First-principles data

Ga_Hf point defect close to the interface of amorphous HfO₂ on amorphous InGaZn₄O₇, 6.1 Å into the amorphous HfO2 from interface 1, at a site bonded to 7 O / HISS (remark: one site in one model; includes a wider rearrangement of the stack; the same calculation in HSE06 missed its lab check) / (+1/-1) charge transition level above the a-InGaZn₄O₇ VBM 2.21 eV
an O vacancy with added N near the interface of amorphous Al2O3 on amorphous InGaZn4O7, 6.4 Å into the amorphous InGaZn4O7 from interface 1 / TASK (remark: one site in one model; the glass itself may hold the carrier; includes a wider rearrangement of the stack; the same calculation in HSE06 missed its lab check) / (+3/+2) charge transition level above the a-InGaZn₄O₇ VBM 0.65 eV / (+2/+1) charge transition level above the a-InGaZn₄O₇ VBM 0.59 eV / (+2/-1) charge transition level above the a-InGaZn₄O₇ VBM 0.49 eV / (+1/-1) charge transition level above the a-InGaZn₄O₇ VBM 0.44 eV